DFT results

| Formula | Space group | Theory | Remark | Conduction-band effective mass [m_e] |
|---|---|---|---|---|
| monoclinic Ge3Si7 | Cm | DFT (PBE) | doubtful | 0.27 |